Calculated properties

With HSE06, on the structure from r²SCAN+U, we obtain for manganese titanate (MnTiO3) [R3c] an ε∞ of 5.19.
Calculations on TiHfPtO6 [P312] with r²SCAN+U yield a mass per unit volume of 8.50 g/cc and a decomposition energy ΔEd (compound minus competing phases) of 57 meV atom⁻¹.
With r2SCAN meta-GGA, we obtain for α-molybdenum trioxide(010) an ionization potential (IP) of 8.89 eV. In experiments on MoO3 (Pnma), the ionisation energy is 9.5 eV.
With Meep, on r²SCAN+U with the gap of HSE06, we obtain for WRh2O6 [P-31m] an extinction ratio of the wire-grid polariser at a wavelength of 365 nm of 20.8 dB and a wire-grid polarizer transmittance at 365 nm of 69 %.